| compound | space group | system | method | energy relative to the unstrained structure [meV/atom] | mean in-plane stress (negative in compression) [GPa] |
|---|---|---|---|---|---|
| ordered In0.25Al0.75As0.5Sb0.5 | R3m, no. 160 | +3% (0001) biaxial strain | PET-OMAD-S (machine-learned potential) | 17.00 | 3.177 |